Simulation summary

Q: What does DFT-PBE give for the V(O)[0] defect in rutile germanium(IV) oxide (P42/mnm) (24-atom cell, Ge-rich) (remark: doubtful: it includes the strain energy of another functional's geometry)?
A: The defect formation energy is 1.96 eV.

Q: What does DFT-r2SCAN give for a neutral Mn vacancy in LiMnAs (P4/nmm) (24-atom cell, from the pure elements) (remark: doubtful: it includes the strain energy of another functional's geometry)?
A: The defect formation energy is 2.17 eV.

Q: What does DFT-PBEsol give for the V(Zn)[0] defect in zinc metasilicate (R32) (40-atom cell, from the pure elements)?
A: The defect formation energy is 4.51 eV.

Q: What does PET-MAD-S 1.6 (machine-learned potential) give for the V(La)[0] defect in BaLaMg4 (F-43m) (24-atom cell, from the pure elements)?
A: The defect formation energy is 1.28 eV.